product complex of the gas-phase protolysis TaCp(CO)4 + HBr → TaBr(CO)4 + CpH, singlet | ωB97X-D3(BJ) | separation of the hydrogen and carbon atoms between which the reaction forms a bond 1.10 Å | H-C Mayer bond order (bond formed by the reaction) 0.95
pre-reaction complex of the gas-phase protolysis In(CH3)2Cl + HCl → In(CH3)Cl2 + CH4, singlet | ωB97X-D3(BJ) | separation of the hydrogen and carbon atoms between which the reaction forms a bond 3.85 Å | H-C Mayer bond order (bond formed by the reaction) 0.00
gas-phase reaction Ti(CH3)Cl3 + H2O2 → Ti(OOH)Cl3 + CH4 | ωB97X-D3(BJ) | H–C internuclear separation for the new bond in the second-listed product 1.10 Å | MBO(H–C) for the new bond in the second product 1.00
transition state of the gas-phase protolysis Pt(CH3)3Cp + PH3 → Pt(CH3)2(PH2)Cp + CH4, singlet path | ωB97X-D3(BJ) | length of the forming H–C bond 1.59 Å | H–C Mayer bond order (forming bond) 0.28